Calculated properties

| crystal | case | functional | remark | segregation energy at the most stable site, relative to the most stable site in bulk Mo (negative = bound) [eV] |
|---|---|---|---|---|
| Zn at the bcc Mo Σ5(001) twist boundary | 1.01 solute atoms per nm² | DFT (PBEsol) | the same calculation in r2SCAN missed its lab check | -0.48 |